GGA-PBEsol run on rocksalt chromium(III) nitride, Hf incorporated on the Cr sublattice, 6.25% Hf (remark: not the ground state) finished: DOS within ~0.4 eV of E_F = 0.910 states/eV per atom, spin polarization near E_F = 49.62 %, total spin magnetic moment of the cell = 30.4 μB, highest spin magnetic moment among all atomic sites = 2.059 μB
GGA-PBEsol run on In2Pd [I4/mcm], neutral Pd vacancy, 24-atom cell finished: DOS within ~0.4 eV of E_F = 0.435 states/eV per atom
mBEEF run on Ti2HfGe2 [P4/mbm], neutral C interstitial defect, 30-atom cell finished: DOS within ~0.4 eV of E_F = 0.624 states/eV per atom
r²SCAN run on Sc6Ge2N [Fm-3m] finished: DOS within ~0.4 eV of E_F = 0.990 states/eV per atom
LDA run on Co3Si [P6_3/mmc], Mo incorporated on the Co sublattice, 1 in 18 finished: DOS within ~0.4 eV of E_F = 1.278 states/eV per atom
GGA-PBEsol run on Hf4ZnN2S [P-6m2], neutral N interstitial, 32-atom cell finished: DOS within ~0.4 eV of E_F = 0.303 states/eV per atom
rMS-RPBEl run on zirconium disilicide [Cmcm], Mn incorporated on the Si sublattice (next to 2 Si and 6 Zr), 1 in 36 finished: DOS within ~0.4 eV of E_F = 0.240 states/eV per atom, spin polarization near E_F = 1.47 %, total spin magnetic moment of the cell = 3.75 μB, highest spin magnetic moment among all atomic sites = 3.381 μB
HISS run on Ir6MnTi5 [Immm], neutral Mn antisite on the Ir site (13-fold site), 24-atom cell finished: DOS within ~0.4 eV of E_F = 0.281 states/eV per atom, spin polarization near E_F = 2.61 %, total spin magnetic moment of the cell = 6.325 μB, highest spin magnetic moment among all atomic sites = 4.181 μB
GGA-PBEsol run on SnCo2La5 [Fmmm], Ru incorporated on the Co sublattice, 1 in 8 finished: DOS within ~0.4 eV of E_F = 1.001 states/eV per atom
HSE run on BiCu3Se4 [Pmn2_1] finished: DOS within ~0.4 eV of E_F = 0.291 states/eV per atom
r²SCAN run on YCa6Se8 [I4/mmm] finished: DOS within ~0.4 eV of E_F = 0.400 states/eV per atom
SOGGA run on Ga4Zn8ScLa [C2/m] finished: DOS within ~0.4 eV of E_F = 0.314 states/eV per atom